{"compound": "Ti6CN5", "space_group": "C2/m", "system": "(131) surface", "method": "RPBE", "remark": "on (131), N next to Ti, H to N", "dissociative chemisorption energy of NH3 with fragments on neighbouring sites at the RPBE level [eV]": 0.49}